* LiPdCuGe (F-43m): r2SCAN Allen-Dynes logarithmic average frequency ωln calculated with the r2SCAN functional 8.1 meV, defect-free London length λL with the r2SCAN functional 33 nm, intrinsic coherence length ξ0 from r²SCAN 252 nm, relative spread of the superconducting gap Δk across the Fermi surface in r2SCAN 33 %, λ⟨ω²⟩ (r2SCAN) 135 meV²
* NbSeBr (R3m): a learned potential, harmonic, on a structure that the potential relaxed and DFT didn't lowest Γ-point optical phonon frequency from a machine-learned potential (negative if imaginary) 153 cm^-1, highest zone-centre mode wavenumber from an ML force field neglecting LO/TO splitting 335 cm^-1, MLIP-predicted frequency of the softest cell-doubling mode (negative for an unstable mode) 23 cm^-1, most negative phonon frequency (MLIP, 0 if no imaginary modes) 0 cm^-1, highest phonon wavenumber calculated with a machine-learning force field 337 cm^-1, mean phonon frequency ⟨ω⟩ (MLIP) 189 cm^-1